- Co3Cu2Ni3 [Pmm2]: WC electronic DOS in a window of about ±0.2 eV centered on the Fermi energy 1.067 states/eV per atom, spin polarization around the Fermi energy -66.99 %, largest on-site spin moment 1.677 Bohr magnetons
- H2Hf2Pd [I4/mmm], -1.5% equibiaxial strain in (001): GGA-PBE electronic DOS in a window of about ±0.2 eV centered on the Fermi energy 0.618 states/eV per atom, energy relative to the unstrained structure 1.432 meV per atom, average in-plane stress (tensile positive) -1.393 GPa
- Al2Ga [C2/c], under 16 GPa pressure: GGA-PBE electronic DOS in a window of about ±0.2 eV centered on the Fermi energy 0.345 states/eV per atom
- 1T-Se2W [P-3m1]: LDA electronic DOS in a window of about ±0.2 eV centered on the Fermi energy 0.365 states/eV per atom, Fermi-surface average of vF 4.107 10⁵ m/s
- NiPtSi2 [Pmc2_1], under 15 GPa pressure: optB86b-vdW electronic DOS in a window of about ±0.2 eV centered on the Fermi energy 0.216 states/eV per atom
- C3Hf2V [I4/mmm]: GGA-PBE electronic DOS in a window of about ±0.2 eV centered on the Fermi energy 0.371 states/eV per atom
- hexagonal Ni2In [P63/mmc]: LDA (remark: doubtful) electronic DOS in a window of about ±0.2 eV centered on the Fermi energy 0.602 states/eV per atom
- B2Mn [P6/mmm], cell parameters taken from TiB2: WC electronic DOS in a window of about ±0.2 eV centered on the Fermi energy 0.546 states/eV per atom, Fermi-surface average of vF 3.295 10⁵ m/s, spin polarization around the Fermi energy 10.76 %, largest on-site spin moment 2.221 Bohr magnetons; vs measured: unstrained B2Mn (P6/mmm): ordered moment 2.6 μB (for Mn, 77 K)
- BrNi2Sb [P-6m2], under 10 GPa pressure: r²SCAN electronic DOS in a window of about ±0.2 eV centered on the Fermi energy 0.436 states/eV per atom, Fermi-surface average of vF 5.029 10⁵ m/s
- AsNb4P3 [Cm], +1.6% equibiaxial strain in (100): GGA-PBE (remark: doubtful) electronic DOS in a window of about ±0.2 eV centered on the Fermi energy 0.160 states/eV per atom
- MoS4V [C2/m]: r²SCAN electronic DOS in a window of about ±0.2 eV centered on the Fermi energy 0.546 states/eV per atom
- Hg4SeTe3 [R-3m]: GGA-PBE (remark: doubtful) electronic DOS in a window of about ±0.2 eV centered on the Fermi energy 0.537 states/eV per atom
- CNNbTa [P3m1], uniaxial strain ε = +1.5% along [0001]: LDA electronic DOS in a window of about ±0.2 eV centered on the Fermi energy 0.584 states/eV per atom, Fermi-surface average of vF 3.788 10⁵ m/s
- NbS3SeW [P3m1]: r²SCAN electronic DOS in a window of about ±0.2 eV centered on the Fermi energy 0.439 states/eV per atom
- Cl6MoV [P-31m], +1% equibiaxial strain in (10-10): rVV10 electronic DOS in a window of about ±0.2 eV centered on the Fermi energy 0.579 states/eV per atom, spin polarization around the Fermi energy 77.02 %, largest on-site spin moment 1.480 Bohr magnetons, energy relative to the unstrained structure 1.031 meV per atom, average in-plane stress (tensile positive) 0.545 GPa
- PdPtTe2 [P-3m1], uniaxial strain ε = +2.4% along [1-100]: TPSS electronic DOS in a window of about ±0.2 eV centered on the Fermi energy 0.493 states/eV per atom
- VWO5 [I4mm]: WC electronic DOS in a window of about ±0.2 eV centered on the Fermi energy 0.301 states/eV per atom
- CoRh [P-6m2], +2.4% equibiaxial strain in (10-10): GGA-PBE electronic DOS in a window of about ±0.2 eV centered on the Fermi energy 1.048 states/eV per atom, Fermi-surface average of vF 3.709 10⁵ m/s, spin polarization around the Fermi energy -28.12 %, largest on-site spin moment 2.008 Bohr magnetons
- BiFe3GaMn3 [P-6m2], uniaxial strain ε = -3% along [0001]: SCAN electronic DOS in a window of about ±0.2 eV centered on the Fermi energy 0.710 states/eV per atom, spin polarization around the Fermi energy -11.74 %, largest on-site spin moment 2.446 Bohr magnetons
- Pt2Se4Te2V [C2/m]: GGA-PBEsol electronic DOS in a window of about ±0.2 eV centered on the Fermi energy 0.560 states/eV per atom, spin polarization around the Fermi energy 61.15 %, largest on-site spin moment 1.481 Bohr magnetons
- hcp Re [P63/mmc], +1.6% uniaxial strain along [1-100]: LDA electronic DOS in a window of about ±0.2 eV centered on the Fermi energy 0.847 states/eV per atom
- MoNbTe4 [P-6m2]: LDA electronic DOS in a window of about ±0.2 eV centered on the Fermi energy 0.563 states/eV per atom
- B2 ZrRu [Pm-3m], at 3 GPa: GGA-PBE electronic DOS in a window of about ±0.2 eV centered on the Fermi energy 0.306 states/eV per atom, Fermi-surface average of vF 6.120 10⁵ m/s, intraband plasma frequency ωp (isotropic average) 4.834 eV, orientation-averaged ρλ product 16.39 10⁻¹⁶ Ω m²
- Rb3Y2P3 [R-3m]: r²SCAN electronic DOS in a window of about ±0.2 eV centered on the Fermi energy 0.374 states/eV per atom